Calculated properties

* ZnAgHf (P4/nmm), (001) face, 10.7 Å film: r²SCAN density of states within about 0.2 eV of the Fermi level 1.075 states/eV per atom
* Zr2AlC (R-3m): HISS density of states within about 0.4 eV of the Fermi level 0.247 states/eV per atom
* Hf6AlN (R-3), (11-20) surface, 12.4 Å film: GGA-PBEsol density of states within about 0.2 eV of the Fermi level 0.911 states/eV per atom
* Al2Au4Mn (I4/mmm): GGA-PBEsol lattice constant a 5.896 Å, lattice constant c 6.814 Å
* BiLa2Te (R-3m), bromine on the tellurium site, 1 in 7: r²SCAN+SOC density of states within about 0.4 eV of the Fermi level 0.507 states/eV per atom
* Hf4C2AsTe (P-6m2): r²SCAN lattice constant a 3.472 Å, lattice constant c 12.76 Å
* MoN2 (P-6m2), (11-20) face, 5.8 Å film: HSE06 work function 3.62 eV
* Nb2ScO6 (P21/c), (010) face, 4.8 Å film: GGA-PBEsol surface energy 1.03 J/m2